trigonal Al₂GeO₆Zn in P3̄m1 by LDA (remark: doubtful: it includes the strain energy of another functional's geometry) → formation energy from the elements -2.44 eV per atom
CoRhAl in F-43m by r2SCAN → formation energy from the elements -0.16 eV per atom
trigonal Re₂S₄Se₂Ta in P3m1 by rev-vdW-DF2 → formation energy from the elements -0.50 eV per atom
Sr4Hf3O10 in I4/mmm by r2SCAN → formation energy from the elements -3.64 eV per atom
tetragonal CoFeGa₂Mo₂V₂ in P4̄m2 by PBEsol → formation energy from the elements -0.01 eV per atom
monoclinic CdSSe₃Zn₃ in Cm by PET-OMat-S (machine-learned potential) → formation energy from the elements -0.70 eV per atom
tetragonal Mn₃Nb₂Ti in P4/mmm by PET-OMat-S (machine-learned potential) → formation energy from the elements -0.21 eV per atom
Cd2SSe in Cccm by HSE06 → formation energy from the elements -0.60 eV per atom